DFT results

Zn₂Ni₂NbTi (space group P-3m1), pressurized to 10 GPa by r2SCAN+SOC → volume 13 Å³/atom
ordered In₀.₅Ga₀.₅P₀.₅Sb₀.₅ (space group Pmm2) by MS0 → volume 27 Å³/atom
GaAl5P5As (space group Cm), +1% biaxial strain in the (001) plane by SCAN+rVV10 → volume 21 Å³/atom
AlWSe₄ (space group Cmmm) by HSE03 → volume 22 Å³/atom
Ta2WTi (space group F-43m) by PET-OMAD-S (machine-learned potential) → volume 17 Å³/atom
Au₅Cr (space group Cmmm), -1.5% isotropic strain within the (001) plane by MACE-MPA-0 (machine-learned potential) → volume 18 Å³/atom
CuCd₂MgO₄ (space group R3m) by GGA-PBEsol → volume 14 Å³/atom
WV (space group Fd-3m), +1.5% isotropic strain within the (111) plane by HSE06 hybrid DFT → volume 15 Å³/atom
AuGeBi (space group P3m1) by HSE06 hybrid DFT → volume 24 Å³/atom
AlTiRu (space group I4mm) by r2SCAN meta-GGA → volume 15 Å³/atom
La₂SSeH₂ (space group P-3m1) by PET-OMAD-S (machine-learned potential) → volume 18 Å³/atom
MgCd₆Se₃Te₄ (space group R3m) by HSEsol → volume 31 Å³/atom
Zr2AgGa (space group P4/mmm) by HSE06 hybrid DFT → volume 19 Å³/atom
VZrTa2Ge2 (space group I4mm) by GGA-PBEsol → volume 17 Å³/atom
ordered Al₀.₅Ga₀.₅As₀.₂₅Sb₀.₇₅ (space group Pmm2) by r2SCAN meta-GGA → volume 27 Å³/atom
WScMg₂O₆ (space group C2/m) by GGA-PBEsol → volume 11 Å³/atom